Simulation summary

| Compound | Symmetry | System | Method | Calculated minimum direct energy gap [eV] |
|---|---|---|---|---|
| Ba2AuN | R3m | (11-20) surface, 6.0 Å film | HISS | 1.385 |